Calculated properties

Task: estimate the ωB97M-V/SMD//B3LYP-D4 with no outer waters result for aqueous [Ru(SO4)(OH)(H2O)4] (octahedral, doublet, ligand bound by 1 sulfuryl O; ligand, in any protonation state: sulfate).
Answer: Wiberg bond order from Ru to the ligand's sulfuryl O 0.47, Ru-OH bond order (Wiberg) 0.77, smallest Wiberg bond order among the Ru–OH2 bonds 0.25 and highest Wiberg bond index (WBI) between Ru and a coordinated water molecule 0.34